| crystal | symmetry | system | functional | remark | result |
|---|---|---|---|---|---|
| hexafluorobutadiene/clean Al(111) | - | coverage 0.91 per nm², intact | r2SCAN+rVV10 | at best metastable, as a reacted form is lower in r2SCAN+rVV10 | deformation energy of the surface 0.15 eV; deformation energy of the adsorbate 3.44 eV; interaction energy of the deformed adsorbate and surface -4.71 eV; nonlocal dispersion term of the adsorption energy -0.38 eV |
| Te on S's site beside a vacancy of S across the layer in free-standing monolayer 2H-WS$_2$ | - | - | r2SCAN+rVV10 | such values missed their lab check | transition level above valence band (0/-1) 1.81 eV; transition level below conduction band (0/-1) 0.16 eV; transition level relative to the vacuum level (0/-1) -4.14 eV |
| 0.25 ML O(hcp)/Ru(0001)-(2×2) | - | surface Ru atom (bonded to H, O and 9 Ru; 1.1 Å below the adsorbate-free surface's top heavy atom; one of 2 alike) beside reacted dicobalt hexacarbonyl tert-butylacetylene (split into C12H9Co2O6 (on O and Ru) and H (on Ru)), coverage 0.57 per nm² | RPBE ΔSCF on r2SCAN+rVV10 geometries | its lab check passed, but had no case like this; other products may be lower | core-level Ru 3d5/2 binding energy (from the Fermi level, calibrated to one measured line) 280.03 eV; core-level Ru 3d5/2 binding-energy shift (relative to the substrate's own line) 0.04 eV |
| amorphous In-Ga-Zn-O (In:Ga:Zn = 1:2:1) | - | In atom (neighbours O at 2.10, 2.12, 2.14, 2.22, 2.24 and 2.32 Å; nearest metal In at 3.07 Å; 2.73 Å from the defect) at interstitial H (charge +1; as a hydroxyl; nearest metals Zn at 2.4 Å, Ga at 2.4 Å, In at 2.6 Å, In at 2.6 Å and In at 2.7 Å) | LAK ΔSCF on r2SCAN geometries | not checked against measurements; a learned potential made the glass; without the cell's charged background, about 0.2 eV higher per unit of positive charge | core-level In 3d binding-energy shift (relative to its element's mean in the defect-free film) 0.14 eV |
| a bilayer of ZrSSe (S-Zr-Se from the bottom) in AbC AbC stacking | - | sites lettered from the bottom, anions in capitals | rev-vdW-DF2 with spin-orbit coupling | not checked against measurements | valence band maximum relative to the vacuum above (at Γ) -5.879 eV; share of the valence band maximum on layer 1 from the bottom 36 %; share of the valence band maximum on layer 2 from the bottom 64 %; conduction band minimum relative to the vacuum above (at M) -5.427 eV; share of the conduction band minimum on layer 1 from the bottom 58 %; share of the conduction band minimum on layer 2 from the bottom 42 % |
| Ni-Al compound NiAl | No. 221 | under a constant hydrostatic tension of 2 GPa, in tension along [100], other stresses relaxed, stress and strain counted from the hydrostatic state | DFT (PBEsol) | - | true tensile stress (at 15% tensile strain) 8.80 GPa; true tensile stress (at 17.5% tensile strain) 10.1 GPa; true tensile stress (at 20% tensile strain) 11.2 GPa; true tensile stress (at 22.5% tensile strain) 12.4 GPa; true tensile stress (at 25% tensile strain) 14.2 GPa; true tensile stress (at 27.5% tensile strain) 16.3 GPa |
| baddeleyite (ZrO$_2$) | - | oxygen interstitial, net spin 1 μB at charge -1 and 0 μB at charge -2 | HISS | one charge is never the lowest (negative U); this method missed its lab check | transition level above valence band (-1/-2) 2.59 eV; transition level below conduction band (-1/-2) 3.54 eV |
| outward diffusion of F at the Si-terminated Mo3Si(110) surface | - | the most weakly bound atom of an adsorbed layer of 10.3 F atoms/nm² (7 per cell), with the others left on the surface, from its most stable site up to 2.15 Å deep to that on the surface | r2SCAN+rVV10 on rescaled rev-vdW-DF2 geometries | not checked against measurements; the saddle leads to a state with another adatom moved | overall barrier (without zero-point energy) 0.24 eV |
| polar Pca2₁ phase of Hf$_{0.25}$Zr$_{0.75}$O$_2$ with 6.25 cat.% Gd and compensating vacancies on 1.56% of O sites | - | stress-free, one quasi-random Zr23Hf7Gd2O63 cell, uniform polarization reversal through the tetragonal structure | r2SCAN meta-GGA | not checked against measurements | switching barrier 39.4 meV per formula unit; energy of the reversed state relative to the start, with the dopants left in place 19.6 meV per formula unit; spontaneous polarization (half the charge switched along c) 46.5 μC/cm² |
| Rh | No. 225 | Pd randomly substituted for Rh, 5.8 per 100 lattice sites | DFT (PBEsol) | - | root-mean-square displacement of the atoms from their lattice sites 0.02 Å; largest principal strain against the perfect crystal at equal volume (in any cell, uncertain by up to 2 points) 0.1 % |
| AlN(0001), with three F for every four top Al atoms | - | B atom (bonded to 3 Cl, and to F of the surface) of intact adsorbed BCl3, coverage 1.00 per nm² | r2SCAN+rVV10 | the slab has an unscreened polarization field; a bond of the surface opens | shortest bond length B-Cl 1.74 Å; longest bond length B-Cl 1.94 Å; bond length B-F (to the surface) 1.46 Å; height above the adsorbate-free surface's top heavy atom 0.9 Å |
| amorphous In-Ga-Zn-O (In:Ga:Zn = 1:1:2) | - | O atom (bonded to 1 In and 2 Ga at 1.84 to 2.11 Å), defect-free, quenched sample 7 | LAK on r2SCAN geometries | such values missed their lab check; a learned potential made the glass | quadrupole coupling C_Q of ¹⁷O 5.52 MHz |
| c-In$_2$O$_3$ | - | complex of molybdenum replacing indium and silicon replacing indium, charge +2, spin 1, on the In site with 6 O at a mean 2.19 Å and the In site with 6 O at a mean 2.19 Å, about C1 symmetry, nucleus: In with 6 O at 2.13 to 2.29 Å, 3.34 Å from the atom with the most spin | PBEsol on HSE06 geometries | the isotropic part lacks core polarization | isotropic ¹¹⁵In hyperfine coupling a 236 MHz; axial ¹¹⁵In hyperfine coupling b (A∥ = a + 2b) 2.76 MHz |
| gas-phase dissociative ionization e⁻ + Si(NH2)(OMe)3 → Si(NH2)(OMe)2⁺ + OCH3 + 2 e⁻ | - | - | CCSD(T)//ωB97X-D3(BJ) | not checked against measurements | thermochemical threshold energy at 0 K 11.17 eV |
| unsupported 6-cation-layer (001) slab cleaved from ferroelectric o-Hf$_{0.5}$Zr$_{0.5}$O$_2$ (Pca21) | - | polar axis c, Hf and Zr in alternate planes, with 1 × (O replaced by 2 Cl) on each face per 26 Å² cell, faces named by its polarization as cut | PBEsol on r2SCAN+rVV10 geometries | not checked against measurements; the film left that phase as it relaxed, and what it became depends on the search | vacuum level at the polarization's positive face minus that at its negative face -0.16 eV |
| α-quartz SiO2 | P3221 | Zr on Si's site next to interstitial Cu, charge 0, spin 1/2, about C1 symmetry, nucleus: Cu with 3 O at 2.13 to 2.44 Å and 1 Zr at 2.61 Å, part of the defect and with the most spin | PBEsol on HSE06 geometries | transition-metal guests' couplings missed their lab check; this charge is never the stable one; the orbital term is left out, and may be large | axial ⁶³Cu hyperfine coupling b (A∥ = a + 2b) 21.3 MHz |
| the reaction Si3H8* → SiH3SiH2SiH2* + H* on Si-terminated C54-TiSi2(111) precovered with 3.9 (Cp) per nm² | - | 1.82 nm² cell | rev-vdW-DF2 | the layer has a lower arrangement that the search missed; the barrier may be too high, as the path starts above the reactants' lowest state; the barrier may be too low, as DFT didn't follow the whole path | Si-H distance in the transition state (breaking bond) 1.69 Å; magnitude of the transition state's imaginary frequency (rigid slab) 118 cm-1; net Bader charge on the adsorbate in the transition state -0.24 e; zero-point correction to the forward barrier -0.07 eV |
| GaN (gallium nitride) | - | complex of silicon replacing gallium and a nitrogen interstitial, charge +1, spin 1/2, about Cs symmetry, nucleus: Ga with 4 N at 1.90 to 1.92 Å, 1.9 Å from the atom with the most spin, mean of 2 alike | HSE06 hybrid DFT | the isotropic part lacks core polarization | principal ⁶⁹Ga hyperfine value (smallest in size) -77.9 MHz; principal ⁶⁹Ga hyperfine value (middle in size) -79.5 MHz; principal ⁶⁹Ga hyperfine value (largest in size) -84.3 MHz |
| 2×1-reconstructed (100) face of silicon with each row consisting of identically oriented NH$_2$–Si–Si–H dimers | - | gain peak (mostly the antisymmetric C-H stretch of CH3 bonded to N; the lower in wavenumber of 2 such) in the infrared difference spectrum (after less before, reacting groups only, field normal to the surface, 20 cm-1 line width) of the step N-H* + Hf(NEtMe)4 → N-Hf(NEtMe)3* + HNEtMe, 1.2 nm² cell | r2SCAN+rVV10 | not checked against measurements; the product may have lower forms | infrared intensity gained (per cell, as that of one line of the same height) 33 km/mol |
| monoclinic HfO$_2$(001) after fluorination, with 7.6 F atoms/nm² in bridge sites | - | F atom (bonded to N; one of 3 alike) of intact adsorbed NF3, coverage 0.95 per nm² | r2SCAN ΔSCF on r2SCAN+rVV10 geometries | not checked against measurements; one of several forms of this termination; the surface is metastable, as it has a lower form; at best metastable, as a reacted form is lower | initial-state part of the F 1s shift (relative to F bonded to N in gaseous NF3) 0.99 eV |
| Ge-Ge bond oxidation by aqueous H$_2$SO$_5$ in wet etching of germanium (modeled as a GeH(GeH$_3$)(OH)-GeH$_3$ cluster) | - | 3 further explicit waters, etchant at 1 mol/L, its parts already together, multistep oxidation | r2SCAN-D4/SMD//B3LYP-D4 | this method missed its lab check; no saddle was found, so a constrained structure stands in for it | Gibbs energy of the first transition state relative to the separated reactants (Ge-O forms, 25 °C) 31.0 kJ/mol |
| HfC (hafnium carbide) | No. 225 | diffusion of interstitial cobalt | r2SCAN meta-GGA | not checked against measurements | migration barrier (in all three dimensions) 0.99 eV; solution energy at the highest saddle (against bulk Co) 6.80 eV |
| gaseous MgCpBr | - | name: bromo(cyclopentadienyl)magnesium | binary-encounter-Bethe (BEB) theory on G0W0 levels//ωB97X-D3(BJ) | not checked against measurements | total electron-impact ionization cross section at 70 eV 18.5 Å²; total electron-impact ionization cross section at 100 eV 17.5 Å²; total electron-impact ionization cross section at 200 eV 13.4 Å²; total electron-impact ionization cross section at 500 eV 7.64 Å²; total electron-impact ionization cross section at 1000 eV 4.58 Å² |
| In3AlAs4 | P-43m | Pd on In's site, an ordered alloy | r2SCAN+rVV10 | this charge state isn't settled | Bader charge of the Pd atom (defect charge +1) -0.07 e; Bader charge of the Pd atom (defect charge -1) -0.11 e |